Computed values

H2O2 + GeHF2(SiH3) → H2O + GeHF2(OSiH3) (in water), non-ionized species at 1 mol·L⁻¹ in pure water, solvent not modeled explicitly / PBE0-D3(BJ)/SMD//B3LYP-D4 (remark: checked against only a few measurements) / Gibbs energy of reaction at 25 °C: -421.7 kJ/mol
amorphous Si3N4 with 4.3×10¹⁴ cm⁻² NH2 and 4.3×10¹⁴ cm⁻² NH, reaction N-H* + APTES → N-Si(OEt)2(C3H8N)* + EtOH (APTES = (3-aminopropyl)triethoxysilane), 1.16 nm² supercell, gas pressure 10 Pa / transition-state theory on HSE06-D3(BJ)//r²SCAN+rVV10 (remark: r2SCAN+rVV10 missed its lab check on sticking probabilities; a higher saddle may lie on the way; crowded by its periodic images; its edge-sharing tetrahedra may be unusually reactive; one patch of a glass that a learned potential made; the slab has a lower form; with estimated vibrations) / log10 of the rate constant of the reaction from the adsorbed state in s⁻¹ (250 °C): -1.0
rutile TiO2, (001) epi layer, imposed strain = 50% of the fully clamped value on RhO2, sp. gr. P42/mnm / r²SCAN+rVV10 (remark: not checked against measurements) / calculated band gap: 2.2 eV
a single W adatom on bare CoSi2(111), ending in a Si-Co-Si trilayer, unreacted with the surface / r²SCAN+rVV10 (remark: this method missed its lab check) / binding energy against the free atom (positive if bound): 7.73 eV
OH-terminated a-MoO3 (4.1 OH/nm²) as a model for molybdenum native oxide, reaction [C4H9O3P]H* + HfCl4 → [C4H9O3P]HfCl3* + HCl at a full inhibitor layer of butylphosphonic acid (bound by BuPO3H2 + OH* → PC4H10O3* + H2O; 3.4 per nm²), less one molecule per cell,, supercell area of 1.46 nm² / HSE06-D3(BJ)//r²SCAN+rVV10 (remark: not checked against measurements; one patch of a glass that a learned potential made; the reference layer relaxed to a lower form) / reaction energy (from the separated reactants to the adsorbed products): -1.39 eV
gas-phase dissociative electron attachment e⁻ + ZnEtF → ZnF + C2H5⁻ / PBE0-D3(BJ)//ωB97X-D3(BJ) (remark: not checked against measurements) / thermochemical threshold energy at 0 K: 3.27 eV
HCl adsorbed on bare Si(111), with adatoms and rest atoms (2×2), coverage 0.65 per nm², intact / rev-vdW-DF2//r²SCAN+rVV10 (remark: the same calculation in r2SCAN+rVV10 missed its lab check; at best metastable, as a reacted form is lower in r2SCAN+rVV10) / adsorption energy (negative if bound): -0.39 eV
neutral K atom interacting with a neutral Rh atom in vacuum, lowest electronic state found, relative to the separated-atom limit / scalar-relativistic CCSD(T) (remark: not checked against measurements) / interaction energy (0.35 Å apart): 4111.3 eV / interaction energy (0.4 Å apart): 2856.8 eV / interaction energy (0.45 Å apart): 2053.8 eV / interaction energy (0.5 Å apart): 1516.2 eV / interaction energy (0.6 Å apart): 876.7 eV / interaction energy (0.7 Å apart): 523.4 eV
*CH2C(CH)OH → *CH2C(CH)O + *H over Ru(0001) / RPBE//rev-vdW-DF2 / activation barrier from the adsorbed reactant: 0.77 eV
threefold-coordinated Ga atom with one dangling bond and three N neighbours, near the interface between HfO2 and GaN(0001), 0.7 Å into the GaN from interface 1, the Ga face, (0001), of GaN against HfO2, total charge 0, reaction: Ga• + H2 → Ga-H + H / DFT (r2SCAN) (remark: one path at one site in one model; the end was held apart, and is no minimum; the released atom ends up bonded, not free; not checked against measurements) / reaction energy (final less initial state): 0.82 eV
loss of one Cl atom from adsorbed MoO2Cl2 to the Mo(110) surface, leaving MoO2Cl* and Cl*, at a boron precoverage of 23.2 atoms per nm², A = 1.12 nm² / optB88-vdW//rev-vdW-DF2 (remark: the same calculation in rev-vdW-DF2 missed its lab check on clean surfaces' barriers) / activation barrier from the adsorbed reactant: 0.52 eV / energy of the transition state relative to the gas-phase reactant: -1.39 eV / energy of the transition state less that on the clean surface, both relative to the gas: 3.08 eV
InGaZnO4 (space group R3m) doped with 1.4×10²¹ cm⁻³ Ge on 11.1% of the Zn sites, gallium and zinc occupying different crystal layers, neutral dopant superlattice, r2SCAN cell parameters of the undoped host, SOC excluded / TASK on r²SCAN geometries (remark: not checked against measurements) / Fermi level above the conduction band edge (undoped host with as many electrons in rigid bands): 1.793 eV / density of states at the Fermi level (undoped host with as many electrons in rigid bands): 3.1e+21 per eV per cm³
InGaZnO4 (amorphous), O atom (neighbours Ga at 1.89 Å (which has 4 O), Ga at 1.91 Å (4 O), Zn at 2.08 Å (4 O), Zn at 2.14 Å (4 O); 2.8 Å from the defect) at an O vacancy (charge 0; the missing O was bonded to 2 Ga and 1 Zn; nearest metals Ga at 1.3 Å, Zn at 1.9 Å, Ga at 2.5 Å, Ga at 3.1 Å and Zn at 3.4 Å), broadening of 1 eV, energy axis shifted so the ZnO peak matches experiment / r²SCAN with a full core hole (remark: such values missed their lab check; a learned potential made the glass) / onset of the O K-edge absorption (where the cross-section reaches 0.25 Mb): 532.85 eV / centroid of the O K-edge absorption (over 528 to 548 eV): 538.71 eV / peak energy of the O K-edge absorption (1st of 2 peaks): 535.4 eV / peak energy of the O K-edge absorption (2nd of 2 peaks): 546.6 eV
vapor-phase ligand metathesis of MoOF4 with AlH3 giving MoH(O)F3 and AlH2F / CCSD(T)//ωB97X-D3(BJ) (remark: not checked against measurements) / reaction enthalpy at 298 K: -83.3 kJ/mol
wurtzite GaN containing 8.33 at.% dysprosium relative to total cations, stress-free, single Ga44Dy4N48 special quasirandom structure, lowest-barrier path found without constraints for polarization reversal in 48 formula units / DFT (LDA) (remark: not checked against measurements) / switching barrier: 103.1 meV per formula unit
Al2O3(0001) (α phase, clean surface), F atom (in C2F3O2; bonded to C, and to Al of the surface) of reacted CF3COOH (split into C2F3O2 (on Al) and H (on O)), adsorbate coverage of 0.73 per nm² / r²SCAN ΔSCF on r²SCAN+rVV10 geometries (remark: not checked against measurements; other products may be lower) / core-level F 1s binding-energy shift (relative to F bonded to C in gaseous CF3COOH): -0.90 eV / initial-state part of the F 1s shift (relative to F bonded to C in gaseous CF3COOH): 0.66 eV / final-state (screening) part of the F 1s shift (relative to F bonded to C in gaseous CF3COOH): -1.56 eV
an adlayer of PF3 on Al/Rh-terminated RhAl(110), 1.01 nm² cell / rev-vdW-DF2 (remark: not checked against measurements; a forced packing, past saturation) / mean adsorption energy per adsorbate (negative if bound) (6.9 per nm²): -0.66 eV / mean adsorption energy per adsorbate (negative if bound) (7.9 per nm²): 0.09 eV
SiBCN (amorphous, 8 at% H, model formula Si28B24N54C8H10), reaction B-N + HF → B-F + H-N of one molecule with one B-N bond, lowest value found among bonds of this type / r²SCAN+rVV10 (remark: this method missed its lab check on reaction energies; the glass is a bond-switching model; this glass's gap and easiest reactions may be those of defects; the attacked bond doesn't fully break) / reaction energy (from the free gas and the empty glass, negative if favourable): -2.73 eV
zinc-blende GaP (F-43m), interstitial W, in the growth that favours it most, with chemical potentials relative to the elements of 0 eV for W / r²SCAN with HSE06 band edges (remark: a lower state may be missing; not checked against measurements) / formation energy with Fermi level at valence band top (charge +2): 3.42 eV / formation energy with Fermi level at valence band top (charge +1): 3.94 eV / formation energy with Fermi level at valence band top (charge 0): 4.98 eV / formation energy with Fermi level at valence band top (charge -2): 10.37 eV / formation energy with Fermi level in mid gap: 4.98 eV
alpha-quartz silicon(IV) oxide, (N_O + Mg_Si) complex, charge +1, spin 1, about C1 symmetry, nucleus: O with 1 Si at 1.57 Å and 1 Mg at 1.84 Å, 2.86 Å from the atom with the most spin / r²SCAN on HSE06 geometries / quadrupole coupling eQVzz/h of ¹⁷O: -2.18 MHz / net spin on the atom (in its Voronoi cell): 0.022 electrons
beta-gallium sesquioxide, Zn_Ga, charge +1, spin 1, on the Ga site with 4 O at a mean 1.84 Å, about Cs symmetry, nucleus: O with 3 Ga at 1.87 to 2.03 Å, 2.37 Å from the atom with the most spin, mean of 2 alike / hybrid DFT (HSE06) / principal ¹⁷O hyperfine value (smallest in size): -7.29 MHz / principal ¹⁷O hyperfine value (middle in size): -7.41 MHz / principal ¹⁷O hyperfine value (largest in size): -67.1 MHz / core-polarization part of the isotropic ¹⁷O hyperfine coupling: 17.0 MHz
otherwise H-terminated Si(001)-(2×1), reaction Si3H8(g) → Si2H5* + SiH3* (dissociative adsorption; Si2H5 goes to the Ge atom and SiH3 to the Si atom) at the two atoms of one dimer (bare Si and bare Ge), surface supercell of 2.36 nm² / transition-state theory on ωB97M-V//r²SCAN+rVV10 (remark: r2SCAN+rVV10 missed its lab check on barriers) / log10 of the rate constant of crossing the barrier in s⁻¹ (from the adsorbed state, 800 °C): 10.6 / log10 of the rate constant of crossing the barrier in s⁻¹ (from the adsorbed state, 1000 °C): 10.9
gas-phase reaction ZnCl(NEtMe) → ZnHCl + MeN=CHMe / ωB97M(2)//PBE0-D3(BJ) (remark: not checked against measurements) / reaction enthalpy at 298 K: 80.2 kJ/mol
SiH2F2 on (131)-oriented C54 TiSi2 with a mixed Si/Ti terminating layer (crystal axes chosen so that a < b < c) / rev-vdW-DF2 (remark: this method missed its lab check on binding energies; some starts fell apart, so it may be short-lived) / harmonic free energy of adsorption at 10 Pa (200 °C): -0.02 eV / harmonic free energy of adsorption at 10 Pa (300 °C): 0.23 eV / harmonic free energy of adsorption at 10 Pa (400 °C): 0.49 eV
*CFCOH → *CFCO + *H over Cu(111) / r²SCAN+rVV10//rev-vdW-DF2 (remark: the same calculation in rev-vdW-DF2 missed its lab check) / activation barrier from the adsorbed reactant: 1.52 eV / energy of the transition state relative to the gas-phase reactant: -1.68 eV
Al(N(CH3)2) adsorbed on W(110) / rev-vdW-DF2 (remark: this method missed its lab check) / formation energy (against Al(s), CH4(g), NH3(g) and H2(g)): 0.01 eV
amorphous In-Ga-Zn-O (In:Ga:Zn = 1:1:4), O atom (bonded to 1 In, 1 Ga and 1 Zn; 3.37 Å from the defect) at an O vacancy (charge +2; the missing O was bonded to 1 Ga and 3 Zn; nearest metals Zn at 1.8 Å, Zn at 2.3 Å, Zn at 2.3 Å, Ga at 2.3 Å and Ga at 3.2 Å) / DFT (r2SCAN) (remark: not checked against measurements; a learned potential made the glass; includes a lasting rearrangement of the glass; without the cell's charged background, about 0.2 eV higher per unit of positive charge; with the core hole its sign may differ) / initial-state O 1s binding-energy shift (relative to its element's mean in the defect-free film): -0.40 eV / initial-state O 1s binding-energy shift (relative to the same atom without the defect): -0.10 eV
CuAu-I ordered GaInAs2, (H_i + Va_In) complex, ordered alloy, lowest-energy configuration for each charge state / DD-r²SCAN (remark: not checked against measurements) / relaxation volume (charge -2, Fermi level at the valence band top): -17.6 Å³ / relaxation volume (charge -2, Fermi level at the conduction band bottom): -49.6 Å³ / slope of the formation energy with tensile biaxial strain in the (001) plane (charge -2, Fermi level at the valence band top): 174 meV/% / slope of the formation energy with tensile strain under uniaxial stress along [100] of the tetragonal cell (charge -2, Fermi level at the valence band top, minimum over orientations): 76 meV/% / slope of the formation energy with tensile strain under uniaxial stress along [100] of the tetragonal cell (charge -2, Fermi level at the valence band top, maximum over orientations): 95 meV/%
hydrolytic cleavage of the silicon–germanium bond of the SiGe model compound SiH(GeH3)2-GeH3 by H2O in an aqueous medium, microsolvated by 3 additional waters, in pure water, direct adduct-free channel, not the lowest channel located / ωB97M-V/C-PCM//B3LYP-D4 (remark: this method missed its lab check; rough, as a constrained structure stands in for a saddle; ωB97M-V's barriers for Ge and SiGe are far above those from measured etch rates) / Gibbs energy barrier at 25 °C (largest rise from the reactants or any minimum reached first): 155.3 kJ/mol
HfSiO4 (I41/amd), B on Si's site, in its lowest form at each charge / DFT (r2SCAN) (remark: not checked against measurements) / relaxation volume (charge -1, Fermi level at the valence band top): -6.3 Å³ / relaxation volume (charge -1, Fermi level at the conduction band bottom): -10.2 Å³ / slope of the formation energy with tensile biaxial strain in the (001) plane (charge -1, Fermi level at the valence band top): 84 meV/% / slope of the formation energy with tensile strain under uniaxial stress along [100] (charge -1, Fermi level at the valence band top): 40 meV/%
ruthenium monoaluminide (Pm-3m), Ag diffusion by exchange with a vacancy, occupying the Al lattice site, associated with a missing Al atom / DFT (r2SCAN) (remark: this method missed its lab check; a structure wasn't relaxed in its final electronic state; a lower, disordered structure isn't counted; an upper bound; the vacancy wasn't relaxed in its final electronic state) / activation energy of diffusion at a fixed vacancy concentration: 2.96 eV
gas-phase dissociative ionization e⁻ + AlHMe → AlMe + H⁺ + 2 e⁻ / PBE0-D3(BJ)//ωB97X-D3(BJ) (remark: not checked against measurements) / thermochemical threshold energy at 0 K: 15.65 eV